ordered MnAl<sub>0.5</sub>Ga<sub>0.5</sub> [P4/mmm]
functional: PBEsol+DMFT
largest lasting moment of a d shell in the paramagnet: 1.979 μB
largest instantaneous moment of a d shell: 2.598 μB

LuCoNiAs2 [P4/nmm]
functional: PBEsol+DMFT
largest lasting moment of a d shell in the paramagnet: 0.109 μB
largest instantaneous moment of a d shell: 1.343 μB
mass enhancement of the quasiparticles: 1.236